Relaxed structures from a DFT study of Ni(Me-amd)2 adsorbed on Al/Ni-terminated NiAl(110) precovered with 7.3 CH3 per nm²

They can include metastable forms and reference structures, such as a clean host or a free molecule. Learned potentials proposed many of the starting structures, and made any amorphous part.

A slab (Al56C20H54N4Ni57), relaxed in rev-vdW-DF2 with the first 56 atoms held:
191
Lattice="14.112 0 0 -4.704 11.6418 0 0 0 25" pbc="T T F"
Ni 0 0 6
Ni 7.056 0 6
Al 4.704 0.832 6
Al 11.76 0.832 6
Ni 2.352 1.663 6
Ni 9.408 1.663 6
Al 0 2.495 6
Al 7.056 2.495 6
Ni 4.704 3.326 6
Ni 11.76 3.326 6
Al 2.352 4.158 6
Al 9.408 4.158 6
Ni 0 4.989 6
Ni 7.056 4.989 6
Al -2.352 5.821 6
Al 4.704 5.821 6
Ni 2.352 6.652 6
Ni 9.408 6.652 6
Al 0 7.484 6
Al 7.056 7.484 6
Ni -2.352 8.316 6
Ni 4.704 8.316 6
Al 2.352 9.147 6
Al 9.408 9.147 6
Ni 0 9.979 6
Ni 7.056 9.979 6
Al -2.352 10.81 6
Al 4.704 10.81 6
Ni 3.528 0 8.037
Ni 10.584 0 8.037
Al 1.176 0.832 8.037
Al 8.232 0.832 8.037
Ni 5.88 1.663 8.037
Ni 12.936 1.663 8.037
Al 3.528 2.495 8.037
Al 10.584 2.495 8.037
Ni 1.176 3.326 8.037
Ni 8.232 3.326 8.037
Al -1.176 4.158 8.037
Al 5.88 4.158 8.037
Ni 3.528 4.989 8.037
Ni 10.584 4.989 8.037
Al 1.176 5.821 8.037
Al 8.232 5.821 8.037
Ni -1.176 6.652 8.037
Ni 5.88 6.652 8.037
Al 3.528 7.484 8.037
Al 10.584 7.484 8.037
Ni 1.176 8.316 8.037
Ni 8.232 8.316 8.037
Al -1.176 9.147 8.037
Al 5.88 9.147 8.037
Ni -3.528 9.979 8.037
Ni 3.528 9.979 8.037
Al 1.176 10.81 8.037
Al 8.232 10.81 8.037
Ni 7.082 0.005 10.033
Al 4.686 0.833 9.973
Al 0.037 2.5 9.985
Al 7.071 2.499 9.97
Ni 4.72 3.317 10.034
Al -2.346 5.816 9.959
Al 7.062 7.487 10.035
Ni 4.674 8.303 10.002
Al 2.354 9.145 9.973
Al 9.414 9.151 9.967
Al 4.69 10.816 10.045
Al 11.741 0.835 10.113
Ni 2.351 1.636 10.15
Ni 11.71 3.3 10.088
Al 2.398 4.123 10.104
Al 9.399 4.149 10.08
Ni 0.079 5.021 10.088
Al 4.716 5.796 10.085
Ni 2.344 6.599 10.1
Ni 9.398 6.637 10.118
Al 0.011 7.484 10.109
Ni -2.343 8.301 10.122
Ni -0.008 9.96 10.094
Ni 7.072 9.979 10.076
Al -2.351 10.802 10.142
Ni 0.022 0.018 10.212
Ni 9.39 1.634 10.18
Ni 7.054 5.045 10.169
Ni 5.842 1.744 11.812
Ni 13.098 1.744 11.916
Ni 8.137 3.247 11.895
Al -1.111 4.121 11.933
Ni 10.697 5.005 11.911
Ni -1.259 6.547 11.924
Ni 8.301 8.35 11.894
Ni 1.281 8.416 11.926
Ni -3.682 9.864 11.949
Ni 3.482 9.985 11.946
Ni 3.689 0.111 11.969
Ni 1.296 3.209 12.001
Ni 5.918 6.819 12.015
Al 3.529 7.452 11.994
Al 5.833 9.149 12.004
Al 1.188 10.856 12.031
Ni 5.69 11.592 12.036
Al 5.847 4.128 12.136
Ni 3.538 4.884 12.078
Al 10.586 7.436 12.131
Al 8.1 10.89 12.145
Al 10.529 2.487 12.323
Al 8.254 5.742 12.344
Al 1.197 5.798 12.318
Al -1.171 9.175 12.262
Al 1.276 0.673 12.414
Al 8.039 0.82 12.682
Al 3.607 2.316 12.924
C -0.386 3.046 13.573
C 2.727 8.622 13.589
C 9.66 8.769 13.647
C 11.556 6.005 13.653
Ni 5.621 0.652 13.837
C 5.919 7.968 13.839
H 0.686 3.102 13.872
C 4.932 4.822 13.885
H 11.237 4.973 13.912
H 1.66 8.618 13.908
H 10.05 9.768 13.936
C 7.113 11.21 13.935
H -0.756 2.075 13.954
H 3.917 5.279 13.995
H -1.489 6.069 13.952
H 8.595 8.77 13.951
H 3.16 9.574 13.987
H 6.001 11.369 13.99
H 7.335 3.168 14.11
H 5.648 9.014 14.114
H -0.889 3.816 14.19
H 5.627 5.585 14.243
H 3.19 7.827 14.208
C 0.95 6.088 14.342
H 6.871 7.766 14.339
C -1.174 9.089 14.288
C 1.081 0.383 14.441
C 10.575 2.59 14.365
C 8.364 5.735 14.39
H 11.019 6.637 14.373
H 5.134 7.394 14.351
H 10.153 8.088 14.354
H 12.249 0.429 14.459
N 7.59 1.151 14.623
H 4.965 3.966 14.569
H 2.328 4.118 14.616
H 0.357 6.986 14.555
H 7.272 10.313 14.556
H 9.927 3.408 14.704
H 9.164 5.074 14.744
H -1.681 8.212 14.712
H -0.142 9.091 14.664
H -1.658 9.994 14.676
H -4.53 11.474 14.727
H 10.18 1.658 14.792
H 11.569 2.756 14.799
H 0.451 5.237 14.828
H 7.427 5.376 14.841
H 1.924 6.218 14.838
H 8.561 6.731 14.811
H -2.751 11.468 14.81
N 3.418 2.374 14.911
H 1.056 1.342 14.971
C 7.355 2.549 15.022
C 2.596 3.456 15.444
N 3.918 10.857 15.386
N 4.669 0.493 15.49
H 6.39 2.684 15.542
C 8.071 0.349 15.667
H 8.158 2.938 15.663
C 3.794 1.427 15.814
H 1.654 3.11 15.905
H 1.099 10.457 15.995
H 4.795 9.081 16.056
H 3.132 4.065 16.195
C 0.322 11.09 16.445
C 4.399 10.018 16.469
H -0.532 10.437 16.69
H 5.216 10.496 17.043
C 7.969 0.88 17.082
H 2.092 1.434 17.137
C 3.19 1.475 17.198
H 7.094 1.522 17.231
H 3.603 9.743 17.189
H 8.865 1.481 17.316
H 0.73 11.497 17.385
H 3.45 2.416 17.707
H 7.929 0.058 17.806
H 3.524 0.644 17.824

A slab (Al56C20H54N4Ni57), relaxed in rev-vdW-DF2 with the first 56 atoms held:
191
Lattice="14.112 0 0 -4.704 11.6418 0 0 0 25" pbc="T T F"
Ni 0 0 6
Ni 7.056 0 6
Al 4.704 0.832 6
Al 11.76 0.832 6
Ni 2.352 1.663 6
Ni 9.408 1.663 6
Al 0 2.495 6
Al 7.056 2.495 6
Ni 4.704 3.326 6
Ni 11.76 3.326 6
Al 2.352 4.158 6
Al 9.408 4.158 6
Ni 0 4.989 6
Ni 7.056 4.989 6
Al -2.352 5.821 6
Al 4.704 5.821 6
Ni 2.352 6.652 6
Ni 9.408 6.652 6
Al 0 7.484 6
Al 7.056 7.484 6
Ni -2.352 8.316 6
Ni 4.704 8.316 6
Al 2.352 9.147 6
Al 9.408 9.147 6
Ni 0 9.979 6
Ni 7.056 9.979 6
Al -2.352 10.81 6
Al 4.704 10.81 6
Ni 3.528 0 8.037
Ni 10.584 0 8.037
Al 1.176 0.832 8.037
Al 8.232 0.832 8.037
Ni 5.88 1.663 8.037
Ni 12.936 1.663 8.037
Al 3.528 2.495 8.037
Al 10.584 2.495 8.037
Ni 1.176 3.326 8.037
Ni 8.232 3.326 8.037
Al -1.176 4.158 8.037
Al 5.88 4.158 8.037
Ni 3.528 4.989 8.037
Ni 10.584 4.989 8.037
Al 1.176 5.821 8.037
Al 8.232 5.821 8.037
Ni -1.176 6.652 8.037
Ni 5.88 6.652 8.037
Al 3.528 7.484 8.037
Al 10.584 7.484 8.037
Ni 1.176 8.316 8.037
Ni 8.232 8.316 8.037
Al -1.176 9.147 8.037
Al 5.88 9.147 8.037
Ni -3.528 9.979 8.037
Ni 3.528 9.979 8.037
Al 1.176 10.81 8.037
Al 8.232 10.81 8.037
Al 4.712 5.827 9.947
Al 4.737 0.843 10.03
Al 11.756 0.825 9.988
Al 7.08 2.492 9.974
Al 2.381 4.128 10.001
Ni 7.038 4.958 10.03
Al -2.33 5.793 10.043
Ni 2.39 6.679 10.026
Ni 9.405 6.656 10.046
Al 0.025 7.467 9.988
Al 7.052 7.479 10.014
Al 9.393 9.113 9.969
Ni 9.458 1.688 10.139
Al 0.008 2.469 10.123
Ni 4.745 3.338 10.071
Al 9.404 4.155 10.114
Ni -0.002 4.921 10.13
Ni -2.31 8.302 10.141
Al 2.359 9.155 10.098
Ni 6.999 9.932 10.063
Al 4.677 10.795 10.074
Ni -4.656 11.615 10.092
Ni 2.328 11.638 10.098
Ni 2.381 1.615 10.17
Ni 4.666 8.357 10.155
Ni -0.004 9.94 10.168
Al -2.325 10.794 10.157
Ni 11.729 3.324 10.299
Ni 5.773 6.684 11.816
Ni 12.808 1.603 11.94
Ni 3.649 5.093 11.86
Ni -1.091 6.68 11.905
Ni -3.727 9.848 11.924
Ni 3.708 0.129 11.998
Al 8.248 0.821 12.034
Ni 5.923 1.893 11.952
Ni 1.312 3.37 11.971
Ni 7.986 3.375 11.977
Ni 10.624 5.087 12.022
Al 1.273 5.813 11.983
Ni 1.152 8.26 11.967
Ni 8.176 8.311 11.969
Al 8.161 10.79 11.96
Ni 5.872 11.611 11.952
Al 3.593 2.602 12.133
Al 8.195 5.795 12.076
Al 10.581 7.421 12.104
Ni 3.479 10.03 12.146
Al 1.201 10.792 12.175
Al 1.187 0.756 12.283
Al -1.274 9.2 12.344
Al 10.458 2.588 12.403
Al -1.12 4.117 12.386
Al 3.574 7.489 12.474
Al 5.844 9.058 12.487
Al 5.856 4.604 12.991
C 0.352 6.907 13.548
C 12.22 0.344 13.56
C 7.447 2.053 13.577
C 9.684 8.723 13.612
H 12.562 1.387 13.796
C 2.48 3.212 13.807
H -0.729 6.858 13.823
Ni 7.002 6.885 13.785
C 0.119 11.512 13.846
H 1.382 3.415 13.876
H 8.602 8.55 13.868
H 3.729 0.04 13.967
H 11.197 0.267 13.968
H 6.423 1.966 13.967
H 7.836 3.015 13.97
C 10.473 5.752 13.95
H 0.735 7.865 13.963
H 9.956 9.728 13.976
H 8.031 1.295 14.134
C 3.092 10.421 14.133
H 0.802 6.119 14.168
H 8.152 11.364 14.205
C 1.122 0.572 14.338
H 5.316 0.706 14.341
H 2.981 4.073 14.253
H 10.587 4.737 14.337
H 9.502 6.115 14.314
H 10.219 8.033 14.276
C -0.848 4.037 14.425
H 11.278 6.343 14.417
C -1.511 9.101 14.398
H 0.314 10.614 14.444
H 2.63 2.345 14.46
C 10.278 2.474 14.463
H 2.605 5.772 14.537
N 3.847 7.423 14.462
N 5.756 8.773 14.517
H 2.464 11.258 14.457
H 2.656 9.518 14.583
H 4.086 10.588 14.57
H 4.645 2.612 14.692
H -2.046 8.19 14.699
H -4.119 11.323 14.688
H 2.119 0.508 14.797
H 0.614 1.441 14.785
H 9.905 1.494 14.802
H -0.783 2.994 14.77
H 9.576 3.229 14.849
H 0.074 4.526 14.77
H -2.088 9.956 14.777
H 7.536 9.81 14.859
H 11.241 2.637 14.961
N 5.851 4.294 14.96
H -1.675 4.514 14.968
H -0.564 9.074 14.955
C 4.749 8.12 15.146
C 3.036 6.493 15.236
C 6.613 9.578 15.39
C 5.125 3.153 15.512
N 7.268 6.068 15.487
H 6.135 10.533 15.678
C 6.631 4.965 15.845
H 2.204 6.985 15.774
H 8.696 7.535 15.939
H 5.778 2.436 16.039
H 3.638 5.918 15.957
H 4.32 3.458 16.206
H 6.9 9.045 16.305
C 8.209 6.683 16.426
H 9.008 5.986 16.735
C 4.653 8.179 16.653
H 3.649 7.921 17
H 4.882 9.186 17.022
H 5.366 7.479 17.121
H 7.313 3.462 17.238
C 6.763 4.418 17.249
H 7.714 7.068 17.337
H 5.777 4.213 17.689
H 7.296 5.101 17.914

A slab (Al56C20H54N4Ni57), relaxed in rev-vdW-DF2 with the first 56 atoms held:
191
Lattice="14.112 0 0 -4.704 11.6418 0 0 0 25" pbc="T T F"
Ni 0 0 6
Ni 7.056 0 6
Al 4.704 0.832 6
Al 11.76 0.832 6
Ni 2.352 1.663 6
Ni 9.408 1.663 6
Al 0 2.495 6
Al 7.056 2.495 6
Ni 4.704 3.326 6
Ni 11.76 3.326 6
Al 2.352 4.158 6
Al 9.408 4.158 6
Ni 0 4.989 6
Ni 7.056 4.989 6
Al -2.352 5.821 6
Al 4.704 5.821 6
Ni 2.352 6.652 6
Ni 9.408 6.652 6
Al 0 7.484 6
Al 7.056 7.484 6
Ni -2.352 8.316 6
Ni 4.704 8.316 6
Al 2.352 9.147 6
Al 9.408 9.147 6
Ni 0 9.979 6
Ni 7.056 9.979 6
Al -2.352 10.81 6
Al 4.704 10.81 6
Ni 3.528 0 8.037
Ni 10.584 0 8.037
Al 1.176 0.832 8.037
Al 8.232 0.832 8.037
Ni 5.88 1.663 8.037
Ni 12.936 1.663 8.037
Al 3.528 2.495 8.037
Al 10.584 2.495 8.037
Ni 1.176 3.326 8.037
Ni 8.232 3.326 8.037
Al -1.176 4.158 8.037
Al 5.88 4.158 8.037
Ni 3.528 4.989 8.037
Ni 10.584 4.989 8.037
Al 1.176 5.821 8.037
Al 8.232 5.821 8.037
Ni -1.176 6.652 8.037
Ni 5.88 6.652 8.037
Al 3.528 7.484 8.037
Al 10.584 7.484 8.037
Ni 1.176 8.316 8.037
Ni 8.232 8.316 8.037
Al -1.176 9.147 8.037
Al 5.88 9.147 8.037
Ni -3.528 9.979 8.037
Ni 3.528 9.979 8.037
Al 1.176 10.81 8.037
Al 8.232 10.81 8.037
Al 4.694 0.792 10.022
Al 11.777 0.791 10.049
Al 2.383 4.143 9.97
Al 9.44 4.11 9.975
Al 0.038 7.46 9.985
Al 7.086 7.451 9.992
Al 2.349 9.117 10.023
Ni 7.041 9.919 10.041
Ni 0.004 9.957 10.024
Al -2.337 10.787 10.015
Ni -4.651 11.635 10.048
Ni 7.083 0.004 10.055
Ni 2.357 1.641 10.097
Ni 9.405 1.61 10.13
Al 0.011 2.478 10.101
Al 7.075 2.474 10.103
Ni 4.723 3.315 10.094
Ni 11.799 3.298 10.131
Ni 0.006 4.949 10.119
Ni 7.063 4.939 10.105
Al -2.322 5.783 10.144
Al 4.738 5.798 10.134
Ni 9.473 6.621 10.119
Ni 2.428 6.653 10.128
Ni -2.339 8.256 10.127
Ni 4.716 8.269 10.147
Al 9.443 9.107 10.055
Al 4.716 10.791 10.061
Ni 5.804 1.57 11.913
Ni 1.299 3.446 11.929
Ni 8.343 3.375 11.947
Ni 8.227 8.286 11.945
Ni 3.447 9.921 11.881
Ni -3.48 9.968 11.948
Ni 12.917 1.547 12.011
Ni 3.448 4.913 11.962
Ni 10.476 4.867 11.961
Al 8.233 5.826 12.037
Al 1.19 5.87 12.037
Ni 5.994 6.743 11.975
Ni -1.046 6.774 11.965
Ni 1.156 8.34 11.975
Al -1.152 9.199 12.046
Al 8.29 10.716 11.988
Ni -1.213 11.636 12.022
Ni 5.931 11.607 12.021
Al 3.557 2.425 12.111
Al 10.631 2.398 12.105
Al 5.866 9.195 12.148
Al 1.171 10.786 12.089
Al 1.146 0.86 12.155
Al 8.191 0.802 12.319
Al -1.16 4.147 12.298
Al 5.908 4.108 12.293
Al 10.63 7.418 12.348
Al 3.576 7.447 12.397
C 2.668 3.647 13.663
C 9.733 3.608 13.689
C 7.418 6.934 13.689
C 0.372 6.974 13.696
C -1.946 10.299 13.708
C 5.772 10.244 13.94
C 0.166 1.086 13.954
H 13.236 1.497 13.997
H 8.68 3.535 14.031
H 1.621 3.63 14.028
H 3.107 4.599 14.031
H -0.685 6.932 14.029
H 6.363 6.902 14.033
H 0.787 7.942 14.047
H 7.836 7.909 14.017
H -3.013 10.194 14.002
H 5.904 11.354 14.018
H 10.14 4.564 14.073
H -1.615 11.296 14.074
C 7.955 0.806 14.35
H 10.267 2.82 14.263
H 3.166 2.856 14.269
C 5.872 4.077 14.338
C -1.201 4.202 14.339
H 0.891 6.195 14.292
H 7.943 6.171 14.299
H -1.395 9.563 14.327
H 0.109 0.102 14.45
C 10.621 7.406 14.401
C 3.574 7.456 14.45
H 4.823 10.022 14.446
H 6.605 9.819 14.524
H 7.146 1.495 14.64
H 0.757 1.762 14.599
H 5.434 3.128 14.684
H 12.367 3.335 14.74
H 5.264 4.906 14.732
H -1.706 5.11 14.702
H 2.973 11.44 14.696
H -0.193 4.17 14.78
H 6.878 4.154 14.779
H 10.225 6.468 14.821
H -2.484 7.547 14.823
H 9.987 8.228 14.773
H 3.022 8.336 14.818
H 8.875 1.106 14.878
H 3.092 6.556 14.867
H 4.594 7.506 14.863
H 12.131 1.279 16.078
H 8.346 10.024 16.128
H 4.632 0.622 16.366
H -2.915 9.572 16.391
N 3.176 2.066 16.763
H 5.287 2.189 16.883
N 1.515 3.441 16.923
C 4.463 1.475 17.041
C 2.845 3.333 17.038
H 3.447 5.395 17.049
C 12.381 1.486 17.138
Ni 1.387 1.553 17.137
H 4.799 4.238 17.146
H 1.174 5.519 17.126
H -0.269 4.489 17.179
C 8.455 10.218 17.211
H -1.582 10.392 17.239
H 12.318 2.571 17.291
C -2.646 10.131 17.305
C 9.364 11.387 17.43
N -0.414 1.028 17.513
C 3.768 4.43 17.467
C 0.782 4.552 17.49
N -3.418 11.335 17.492
H 7.452 10.407 17.614
H 8.864 9.307 17.669
H 11.601 1.017 17.764
H 4.53 1.102 18.081
H -2.762 9.447 18.166
H 3.759 4.525 18.566
H 0.814 4.566 18.596

A slab (Al56C20H54N4Ni57), relaxed in rev-vdW-DF2 with the first 56 atoms held:
191
Lattice="14.112 0 0 -4.704 11.6418 0 0 0 25" pbc="T T F"
Ni 0 0 6
Ni 7.056 0 6
Al 4.704 0.832 6
Al 11.76 0.832 6
Ni 2.352 1.663 6
Ni 9.408 1.663 6
Al 0 2.495 6
Al 7.056 2.495 6
Ni 4.704 3.326 6
Ni 11.76 3.326 6
Al 2.352 4.158 6
Al 9.408 4.158 6
Ni 0 4.989 6
Ni 7.056 4.989 6
Al -2.352 5.821 6
Al 4.704 5.821 6
Ni 2.352 6.652 6
Ni 9.408 6.652 6
Al 0 7.484 6
Al 7.056 7.484 6
Ni -2.352 8.316 6
Ni 4.704 8.316 6
Al 2.352 9.147 6
Al 9.408 9.147 6
Ni 0 9.979 6
Ni 7.056 9.979 6
Al -2.352 10.81 6
Al 4.704 10.81 6
Ni 3.528 0 8.037
Ni 10.584 0 8.037
Al 1.176 0.832 8.037
Al 8.232 0.832 8.037
Ni 5.88 1.663 8.037
Ni 12.936 1.663 8.037
Al 3.528 2.495 8.037
Al 10.584 2.495 8.037
Ni 1.176 3.326 8.037
Ni 8.232 3.326 8.037
Al -1.176 4.158 8.037
Al 5.88 4.158 8.037
Ni 3.528 4.989 8.037
Ni 10.584 4.989 8.037
Al 1.176 5.821 8.037
Al 8.232 5.821 8.037
Ni -1.176 6.652 8.037
Ni 5.88 6.652 8.037
Al 3.528 7.484 8.037
Al 10.584 7.484 8.037
Ni 1.176 8.316 8.037
Ni 8.232 8.316 8.037
Al -1.176 9.147 8.037
Al 5.88 9.147 8.037
Ni -3.528 9.979 8.037
Ni 3.528 9.979 8.037
Al 1.176 10.81 8.037
Al 8.232 10.81 8.037
Al 4.722 0.791 10.047
Al 11.749 0.794 10.024
Al 2.383 4.109 9.974
Al 9.44 4.146 9.971
Al 0.027 7.45 9.99
Al 7.095 7.46 9.985
Al 9.403 9.118 10.024
Ni -0.019 9.917 10.042
Ni 7.06 9.959 10.024
Al 4.72 10.789 10.011
Ni 2.407 11.635 10.05
Ni 0.023 0.004 10.057
Ni 2.348 1.61 10.13
Ni 9.413 1.646 10.097
Al 0.018 2.474 10.104
Al 7.066 2.48 10.1
Ni 4.745 3.298 10.132
Ni 11.78 3.317 10.095
Ni 0.004 4.938 10.105
Ni 7.062 4.949 10.12
Al -2.319 5.798 10.135
Al 4.734 5.782 10.143
Ni 2.415 6.619 10.117
Ni 9.485 6.656 10.129
Ni -2.343 8.271 10.148
Ni 4.718 8.256 10.122
Al 2.387 9.106 10.057
Al -2.342 10.791 10.062
Ni 12.861 1.574 11.918
Ni 1.283 3.373 11.948
Ni 8.356 3.447 11.93
Ni 1.16 8.281 11.942
Ni -3.614 9.924 11.883
Ni 10.542 -0.001 12.024
Ni 5.859 1.549 12.014
Ni 3.419 4.862 11.959
Ni 10.506 4.912 11.966
Al 1.175 5.823 12.034
Al 8.248 5.872 12.036
Ni -1.064 6.743 11.974
Ni 6.014 6.77 11.961
Ni 8.209 8.344 11.978
Al 5.901 9.196 12.042
Ni 3.578 9.986 11.95
Al 1.23 10.713 11.982
Ni -1.122 11.609 12.017
Al 8.199 0.867 12.149
Al 3.575 2.4 12.104
Al 10.615 2.43 12.108
Al 8.22 10.791 12.098
Al -1.195 9.196 12.152
Al 1.134 0.805 12.32
Al -1.148 4.11 12.31
Al 5.897 4.149 12.312
Al 3.571 7.419 12.322
Al 10.631 7.449 12.396
C 2.681 3.614 13.689
C 9.728 3.65 13.693
C 0.376 6.952 13.68
C 7.436 6.99 13.693
C 5.031 10.281 13.656
C 7.212 1.113 13.945
C -1.273 10.242 13.944
H 3.953 10.195 13.938
H 6.144 1.458 13.978
H 1.629 3.535 14.032
H 8.668 3.627 14.018
H -0.675 6.92 14.036
H 6.385 6.941 14.041
H 0.798 7.927 14.006
H 7.845 7.968 14.027
H -1.151 11.354 14.007
H 3.082 4.572 14.072
H 10.157 4.6 14.069
H 5.368 11.259 14.064
H 3.22 2.829 14.262
H 10.232 2.85 14.278
H 0.907 6.191 14.286
H 7.976 6.227 14.291
H 5.526 9.529 14.304
C 0.946 0.813 14.354
C -1.17 4.109 14.357
C 5.852 4.221 14.361
C 3.582 7.391 14.366
C 10.643 7.471 14.448
H 7.218 0.144 14.47
H -0.433 9.831 14.528
H -2.219 10.019 14.457
H 7.76 1.846 14.552
H 0.161 1.52 14.664
H 12.542 3.152 14.725
H 5.28 5.093 14.711
H -4.051 11.45 14.7
H 5.376 3.319 14.775
H -0.162 4.223 14.785
H 6.86 4.285 14.801
H -1.798 4.921 14.754
H 3.14 6.473 14.782
H -2.446 7.54 14.85
H 4.6 7.475 14.775
H 3.009 8.246 14.757
H 10.086 8.352 14.808
H 1.882 1.087 14.866
H 10.177 6.574 14.889
H 11.842 1.104 15.344
H 1.491 9.563 15.921
H 8.502 10.248 16.052
H 5.105 0.472 16.174
C 11.702 0.942 16.433
H 8.866 2.649 16.447
H 7.909 8.615 16.455
N 6.125 11.469 16.686
C 7.888 9.67 16.757
C 6.485 10.195 16.785
H 12.702 0.816 16.882
H 11.26 1.858 16.85
N 5.362 9.47 16.91
C 1.634 9.578 17.023
H 7.227 2.934 17.073
Ni 4.333 11.064 17.127
C 5.492 0.799 17.153
H 5.441 1.894 17.195
H 6.139 7.518 17.159
H 4.371 7.665 17.238
C 8.176 2.412 17.276
H 2.054 8.605 17.313
C 6.887 0.291 17.35
N 8.015 0.991 17.401
C 5.313 8.161 17.513
H 0.635 9.666 17.485
N 2.513 10.635 17.461
H 8.359 9.747 17.751
H 4.823 0.386 17.922
H 8.617 2.839 18.194
H 5.366 8.203 18.618

A slab (Al56C20H54N4Ni57), relaxed in rev-vdW-DF2 with the first 56 atoms held:
191
Lattice="14.112 0 0 -4.704 11.6418 0 0 0 25" pbc="T T F"
Ni 0 0 6
Ni 7.056 0 6
Al 4.704 0.832 6
Al 11.76 0.832 6
Ni 2.352 1.663 6
Ni 9.408 1.663 6
Al 0 2.495 6
Al 7.056 2.495 6
Ni 4.704 3.326 6
Ni 11.76 3.326 6
Al 2.352 4.158 6
Al 9.408 4.158 6
Ni 0 4.989 6
Ni 7.056 4.989 6
Al -2.352 5.821 6
Al 4.704 5.821 6
Ni 2.352 6.652 6
Ni 9.408 6.652 6
Al 0 7.484 6
Al 7.056 7.484 6
Ni -2.352 8.316 6
Ni 4.704 8.316 6
Al 2.352 9.147 6
Al 9.408 9.147 6
Ni 0 9.979 6
Ni 7.056 9.979 6
Al -2.352 10.81 6
Al 4.704 10.81 6
Ni 3.528 0 8.037
Ni 10.584 0 8.037
Al 1.176 0.832 8.037
Al 8.232 0.832 8.037
Ni 5.88 1.663 8.037
Ni 12.936 1.663 8.037
Al 3.528 2.495 8.037
Al 10.584 2.495 8.037
Ni 1.176 3.326 8.037
Ni 8.232 3.326 8.037
Al -1.176 4.158 8.037
Al 5.88 4.158 8.037
Ni 3.528 4.989 8.037
Ni 10.584 4.989 8.037
Al 1.176 5.821 8.037
Al 8.232 5.821 8.037
Ni -1.176 6.652 8.037
Ni 5.88 6.652 8.037
Al 3.528 7.484 8.037
Al 10.584 7.484 8.037
Ni 1.176 8.316 8.037
Ni 8.232 8.316 8.037
Al -1.176 9.147 8.037
Al 5.88 9.147 8.037
Ni -3.528 9.979 8.037
Ni 3.528 9.979 8.037
Al 1.176 10.81 8.037
Al 8.232 10.81 8.037
Al 11.755 0.827 9.996
Al 7.057 2.493 9.964
Al 9.399 4.121 10.047
Al 2.367 4.156 10.036
Ni -0.015 5.018 10.012
Al 4.708 5.82 10.003
Al 11.747 5.822 9.994
Al -0.029 7.497 10.046
Al 7.06 7.5 9.952
Al 9.402 9.156 10.042
Ni -0.002 9.947 10.046
Ni 7.136 0.004 10.123
Al 4.706 0.815 10.09
Al 0.077 2.51 10.064
Ni 4.646 3.276 10.133
Ni 11.741 3.31 10.053
Ni 7.118 5.032 10.055
Ni 2.349 6.683 10.107
Ni 4.657 8.273 10.099
Al 2.34 9.148 10.097
Ni 7.08 9.989 10.058
Al -2.37 10.818 10.108
Al 4.703 10.787 10.075
Ni 0.023 0.034 10.165
Ni 9.405 1.612 10.23
Ni 9.408 6.67 10.177
Ni -2.426 8.296 10.162
Ni 2.383 1.657 10.372
Ni 6.075 1.619 11.942
Ni 12.903 1.691 11.856
Ni 8.157 3.243 11.94
Ni 3.621 5.02 11.932
Ni 10.598 4.965 11.879
Ni 6.018 6.643 11.873
Ni 8.155 8.252 11.903
Ni 1.25 3.483 12.012
Al -1.152 4.125 12.035
Al 5.904 4.181 11.951
Al 1.137 5.838 12.028
Ni -1.273 6.653 11.957
Al 5.846 9.153 11.996
Ni 5.984 11.632 11.957
Ni 1.066 8.285 12.104
Al -1.216 9.163 12.1
Ni -3.656 9.888 12.076
Ni 3.548 9.921 12.131
Al 1.195 10.794 12.051
Ni -1.123 11.551 12.07
Al 3.484 7.476 12.197
Al 8.238 10.795 12.178
Al 10.572 2.494 12.311
Al 8.302 5.728 12.318
Al 1.166 0.866 12.383
Al 3.604 2.453 12.44
Al 10.489 7.463 12.429
Al 8.362 0.731 12.453
C 6.581 2.962 13.524
C 6.736 8.114 13.593
C -1.593 5.332 13.667
H 6.207 1.933 13.774
C 1.299 4.551 13.828
H 3.967 5.168 13.814
H -1.376 6.432 13.776
Ni 9.453 4.099 13.944
C 3.816 6.276 13.867
H 6.375 7.113 13.868
H 7.785 8.168 13.949
C 6.991 11.29 13.858
H 11.493 5.188 14.04
C 9.849 10.024 14.009
C -0.897 10.96 14.005
H 5.907 11.494 13.971
H 7.548 3.089 14.051
H 5.864 3.603 14.062
C 0.895 8.202 14.122
C 3.837 9.554 14.108
H 1.078 5.593 14.157
H 6.165 8.81 14.231
H 0.531 3.961 14.335
H 2.26 4.312 14.279
H 12.205 0.477 14.351
C 0.786 1.271 14.355
N 10.443 2.457 14.361
H 12.497 2.844 14.447
H -0.918 4.887 14.406
N 8.449 5.718 14.388
H 4.72 6.628 14.374
N 10.354 7.119 14.448
H 4.171 8.56 14.432
H 9.407 9.106 14.404
H -1.123 9.939 14.358
H 7.184 10.379 14.439
H 9.239 10.846 14.384
N 8.538 1.058 14.462
C 3.791 2.514 14.49
H 0.038 7.629 14.504
H 1.799 7.748 14.545
H -3.281 10.172 14.479
H 4.537 10.279 14.546
H 0.08 11.198 14.455
H -1.635 11.616 14.479
H -0.266 1.115 14.613
H 1.015 2.307 14.599
H 6.403 5.301 14.61
H 2.978 6.417 14.563
H 0.83 9.206 14.565
H 2.861 9.694 14.579
H -2.097 8.363 14.674
H 2.088 11.574 14.691
H 4.518 1.766 14.835
H 4.107 3.489 14.898
H 1.377 0.629 15.025
H 2.841 2.272 14.975
C 9.422 1.853 15.071
C 9.508 6.296 15.068
C 11.664 2.727 15.152
C 7.467 0.533 15.312
C 7.275 5.456 15.251
C -2.728 7.718 15.295
H 6.864 1.339 15.766
H 11.903 1.879 15.812
H 11.595 3.644 15.759
H -2.067 6.965 15.756
H 7.384 4.559 15.882
H 7.061 6.325 15.893
H -3.162 8.345 16.091
H 3.147 11.525 16.113
C 9.401 1.982 16.576
C 9.597 6.125 16.567
H 8.38 2.15 16.943
H 10.028 2.808 16.923
H 9.015 5.268 16.915
H 10.638 5.98 16.882
H 9.764 1.051 17.05
H 9.226 7.027 17.089
